{"formula": "O5 Ta2", "sg": "Pbam, orthorhombic", "case": "point defect V_{O} (q = 0) (site 2 of 3), O-rich case, periodic cell with 28 atoms", "xc": "SevenNet-l3i5 (machine-learned potential)", "formation energy [eV]": 5.91}
{"formula": "GeSiO4", "sg": "Cmmm", "case": "Fe substituting for Si, 1 in 4", "xc": "DFT (PBEsol)", "net spin moment of the cell [μB]": 2, "largest spin moment on one atom [μB]": 1.698}
{"formula": "1T-PtSe2", "case": "atomically thin sheet, 1-layer slab", "xc": "PBE+D3(BJ)", "formation energy [eV/atom]": -0.22}
{"formula": "TaMoCo4", "sg": "F-43m", "xc": "DFT (PBE)", "density of states within about 0.4 eV of the Fermi level [states/eV per atom]": 1.615}